First-principles data

GaN (P6_3mc), wurtzite phase, under pure shear stress on the (0001) plane in the [2-1-10] direction by r2SCAN meta-GGA (remark: this method missed its lab check) -> ideal shear strength (first peak of the true stress) 19.6 GPa, ratio of the ideal strength to the shear modulus 0.202